Sr2SnBi2 in P4/mbm was studied in r2SCAN+rVV10, where its ħω_p (intraband, unscreened) equals 3.96 eV, its lowest unscreened intraband plasma energy over electric-field directions equals 3.63 eV, its energy of the lowest plasmon mode equals 11.07 eV, its −ε′/ε″ (633 nm) equals 0.03, its solar absorptance at zero transmittance equals 48 % and its daylight transmission at 10 nm thickness equals 35 %.
Within r2SCAN + SOC, Ca₂WO₅ in Pnma is found to have a valence-band spin-splitting energy of 0.00 meV, a valence-band spin-splitting constant of 0.00 eV Å, a spin-splitting energy ΔE (CB) of 0.00 meV and a coefficient α of the linear-in-k spin splitting in the conduction band of 0.00 eV Å.